DFT results

compound & symmetry & system & functional & remark & m$_{e}$* [m_e] & measured \\
\hline
trigonal La$_{3}$ScO$_{6}$ & No. 156 & using the La$_{3}$YO$_{6}$ cell parameters & DFT (PBE) & - & 1.53 & - \\
monoclinic HfMoO$_{5}$ & No. 6 & uniaxial strain ε = +3% along [100] & DFT-LDA & doubtful & 0.72 & - \\
H2CdTiO4 & Pm & - & DFT (PBEsol) & - & 1.60 & - \\
hexagonal Sr$_{3}$ReH$_{7}$ & No. 194 & uniaxial strain ε = +3% along [0001] & DFT (PBEsol) & - & 1.00 & - \\
orthorhombic AgLiS & No. 63 & - & DFT (PBEsol) & - & 0.35 & - \\
hexagonal K$_{5}$LiSe$_{3}$ & No. 189 & - & DFT (PBEsol) & - & 0.29 & - \\
rhombohedral HfSi$_{2}$N$_{4}$ & No. 160 & (11$\bar{2}$0) plane strained biaxially by -1% & GFN1-xTB (tight binding) & - & 2.65 & - \\
tetragonal AlInN$_{2}$ & No. 115 & - & r2SCAN meta-GGA & - & 0.17 & - \\
cubic C (carbon) & No. 206 & - & r2SCAN meta-GGA & - & 0.41 & C (diamond, Fd-3m): electron mass = 0.386 m_e (single crystal, conductivity, time-resolved cyclotron resonance) \\
tetragonal Cd$_{2}$ZnS$_{3}$ & No. 119 & uniaxial strain ε = +2% along [100] & DFT-LDA & - & 0.14 & - \\
rhombohedral YSc$_{2}$Ga$_{2}$N$_{5}$ & No. 166 & - & DFT (PBE) & - & 0.42 & - \\
SnO (tin(II) oxide) & - & free-standing 2D crystal & rSCAN & doubtful: it relaxed to a cell whose proportions differ from the given one's by over 8% & 0.53 & - \\
SnGeO4 & Cmmm & -3% biaxial strain in the (010) plane & WC & - & 0.21 & - \\
tetragonal PbSi$_{4}$C$_{5}$ & No. 82 & - & AM05 & - & 0.34 & - \\
GaB2N2P & Amm2 & - & r2SCAN+rVV10 & - & 0.39 & - \\
antifluorite dilithium telluride & No. 225 & - & PBE+D4 & - & 0.35 & - \\
tetragonal Na$_{4}$SrSe$_{2}$F$_{2}$ & No. 123 & - & DFT-LDA & - & 0.38 & - \\
orthorhombic Sn$_{3}$SiO$_{8}$ & No. 65 & uniaxial strain ε = +1% along [001] & PW91 & - & 0.15 & - \\
HfSnS4 & P-3m1 & +1.6% uniaxial strain along [11-20], other dimensions held & r2SCAN meta-GGA & - & 0.48 & - \\
defect chalcopyrite zinc selenogallate & No. 82 & (001) plane strained biaxially by +1% & DFT-LDA & - & 0.12 & - \\
rhombohedral Mg$_{2}$Zn$_{3}$S$_{4}$Se & No. 160 & uniaxial strain ε = +1.5% along [11$\bar{2}$0] & DFT (PBE) & - & 0.18 & - \\
trigonal SnSiO$_{4}$ & No. 164 & - & BLYP & - & 0.44 & - \\
α-PbO2-type germanium(IV) oxide & - & - & r2SCAN+rVV10 & - & 0.24 & - \\
tetragonal MgSnO$_{2}$ & No. 99 & using the CdSnO$_{2}$ cell parameters & PBEsol+D3 & - & 0.52 & - \\
monoclinic RuFeS$_{4}$ & No. 10 & - & DFT (PBEsol) & doubtful & 1.73 & - \\
ordered PbS$_{0.25}$Se$_{0.25}$Te$_{0.5}$ & Pmm2, no. 25 & ε$_{biax}$ = -0.8% in the (010) plane & DFT (PBE) & doubtful & 0.15 & - \\
orthorhombic barium metatitanate & - & uniaxial strain ε = +3% along [010] & PBEsol+U & - & 0.93 & BaTiO3 (P4mm): electron mass = 6.5 m_e (n-type) \\
monoclinic Pb$_{3}$GeTe$_{4}$ & No. 8 & at p = 3 GPa & GLLB-SC & - & 0.29 & - \\
TiSiC2 & P3m1 & - & DFT (PBEsol) & - & 0.89 & - \\
rhombohedral Sc$_{2}$InGaO$_{6}$ & No. 146 & (0001) plane strained biaxially by +0.5% & r2SCAN meta-GGA & - & 0.43 & - \\
Ge$_{2}$BiSb$_{3}$Te$_{8}$ & - & free-standing 2D crystal, biaxial in-plane strain ε = +0.75% & DFT (PBE) & doubtful: the gap is so narrow that the bands may be inverted & 0.09 & - \\
orthorhombic LiSiNO & No. 29 & uniaxial strain ε = -1.2% along [010] & vdW-DF-C09 & - & 0.48 & - \\